monoclinic ZrRh₃Ge₂ [P2₁/m] / DFT-r2SCAN / crystal density 9.81 g/cm3 / formation energy ΔEcp relative to the most competing phases 16 meV atom⁻¹ / E_coh per atom 5.75 eV/atom / DOS at EF 0.35 per eV per atom